Simulation summary

SiMe2(NMe2)2 adsorbed on Co(0001), with a full layer of H in fcc hollows, molecularly adsorbed at 1.19 per nm² by r²SCAN+rVV10 (remark: at best metastable, as a reacted form is lower in r2SCAN+rVV10) => shortest nonbonded distance from adsorbate H to surface Co 2.92 Å, largest change in Si-N bond length on adsorption 0.028 Å